Compound & System & Theory & Remark & Result \\
\hline
a free-standing (110) film of 7 cation layers cut from polar orthorhombic (Pca21) HfO2 & polar axis c, bare & r2SCAN+rVV10 & not checked against measurements & mean bond length in cation layer 7 (counted from the face with the higher vacuum level) 2.061 Å \\
a free-standing (101) film of 8 cation layers cut from polar orthorhombic (Pca21) Hf0.5Zr0.5O2 & polar axis c, Hf and Zr in alternate planes, with 1 × (Cl⁻ added on the positive face and H⁺ added on the negative face) per 37 Å² cell & r2SCAN+rVV10 & not checked against measurements & mean bond length in cation layer 7 (counted from the polarization's positive face) 2.134 Å; mean bond length in cation layer 8 (counted from the polarization's positive face) 2.071 Å \\